Computed values

Within HSE06 (relaxed in HSE06) + transition-state theory with r2SCAN prefactors, interstitial H in non-crystalline Ga-Zn oxide of metal ratio Ga:Zn = 2:1 (mean over samples) (remark: a learned potential made the glass; the activation energy is too high, to judge by measurements) is found to have a log10 D_eff [cm²/s] (T = 100 °C, E_F = CBM, trapping at q = -1) of -18.8.